Calculated properties

DFT-PBEsol gives Sn substituting for As in Cu3AsSe4 (I-42m) (1 in 4) a substitution energy E_sub of -1.1 eV. PET-MAD-S 1.6 (machine-learned potential) predicts that WMoC (P3m1) has a Voigt–Reuss–Hill shear modulus of 125.4 GPa, an aggregate Young's modulus Y (VRH) of 328.7 GPa, a second-order elastic constant C11 of 460.8 GPa, a second-order elastic constant C12 of 189.8 GPa, a second-order elastic constant C13 of 205.5 GPa and a second-order elastic constant C33 of 475.1 GPa. DFT-PBE predicts that substitutional Au in cobalt (#225) (1-in-27 replacement) (remark: doubtful) has a M_tot per cell of 42.9 μ_B. DFT (r2SCAN) gives CoNiCuAl3(0 1 0) surface (#38) (6.1 Å thick layer) a theoretical band gap of 0.0 eV. HSE06@PBE gives a sheet of InGaSSe (R3m) (4 layers) (remark: doubtful) an EA of 5.5 eV. r2SCAN+D3(BJ) predicts that a sheet of Ge2CO2 (I-4m2) (1 layer) has an EA of 5.6 eV. DFT-PBE predicts that a (110) slab of tantalum monoboride (roughly 11 Å in thickness, outermost Ta sites occupied by Hf) has an avg. NN distance rNN of 2.283 Å, a vertical height h between the lowest and highest atoms of 9.837 Å and a substituent–host nearest-neighbor distance in the film of 2.272 Å. DFT (r2SCAN) predicts that ferroelectric LiTaO3 (R3c) has an orientationally averaged electronic relative permittivity εr,∞ of 4.628, a mean long-wavelength refractive index of 2.151 and an extraordinary minus ordinary refractive index of 0.009. In the lab, LiTaO3 (R3c) shows an electronic permittivity of 4.5 (single crystal, in the basal plane, 300 K, infrared reflectivity fit), a refractive index of 2.18 (at 633 nm, zero field) and a size of the birefringence of 0.006 (single crystal, at 589 nm). PBE+D3(BJ) predicts that α-quartz germanium dioxide(0001) surface (7.6 Å thick layer) has an ionization potential (IP) of 8.0 eV. rigid-ion Morse (force field) predicts that Ti3SnO8 (#148) (remark: doubtful: the cell and its end members may not have kept one structure) has an energy of mixing ΔE_mix (reference states: SnO2 and TiO2, both in space group Pa-3) of -17.54 meV per atom. revPBE+D3 predicts that a nanosheet of ordered AlTe0.5Se0.5 (remark: doubtful) has an EA of 3.4 eV. PET-MAD-S 1.6 (machine-learned potential) gives a neutral P vacancy (site 1 of 3) in Ga5AlP3As3 (#6) (24-atom supercell, elemental reference states) a formation energy E_f of 3.6 eV. MACE-MPA-0 (machine-learned potential) gives L10 PdPt a Debye temperature from elastic constants of 257.7 K. PBE+D3(BJ) gives Ag2SbPS6 (#8) a harmonic average of the effective mass of holes over crystal directions of 0.833 m_0. DFT (LDA) gives substitutional N on the S site (site 3 of 3) in ordered SnS1.5Se0.5 (#44) (1-in-12 replacement) (remark: doubtful) a theoretical maximum gap around the Fermi energy of 0.237 eV. DFT-PBEsol predicts that scandium oxide (#60) (remark: doubtful: it includes the strain energy of another functional's geometry) has a ΔHf of -3.6 eV per atom. When Sc2O3 (Mn2O3 type, Ia-3) is measured, the formation enthalpy is -1908.6 kJ/mol (298 K). PBE+D3(BJ) gives a sheet of 3R-WS2 (R3m) (1 layer) a cleavage energy Ecl of 0.6 J/m^2. RPBE gives PtPdSi2 (#31) a density of electronic states g(E) within roughly 0.4 eV on either side of the Fermi level of 0.253 states/eV per atom. HSE03 gives K2AlInTe4 (#121) (remark: doubtful: it includes the strain energy of another functional's geometry) an energy of mixing ΔE_mix (reference states: KInTe2 and KAlTe2, both in space group I4/mcm) of 2.191 meV per atom. DFT (r2SCAN) gives Ga substituting for Pt in pyrite-type PtSb2 (Pa-3) (1 in 8) a density of electronic states g(E) within roughly 0.4 eV on either side of the Fermi level of 0.273 states/eV per atom. DFT-PBE predicts that K2Ge2CS(11-20) surface (#156) (7.0 Å thick layer) has an EA of 1.3 eV. revTPSS gives substitutional Bi on the Te site in manganese ditelluride (#205) (12.5% Bi doping) a density of electronic states g(E) within roughly 0.4 eV on either side of the Fermi level of 0.561 states/eV per atom, a DOS spin polarization near EF of -8.11 %, a M_tot per cell of 13.56 μ_B and a largest local magnetic moment (spin contribution) of 3.582 μ_B. PBE0 gives NaMgVO4 (#63) a theoretical band gap of 5.8 eV. DFT (r2SCAN) gives WSnSe4 (#74) a density of 6.522 g/cc, an avg. NN distance rNN of 2.567 Å, a unit cell dimension a of 7.050 Å, a cell length b of 7.980 Å, a c-axis length of 11.19 Å and a mean separation ⟨d⟩ between selenium and its 3 closest neighbors of 2.661 Å.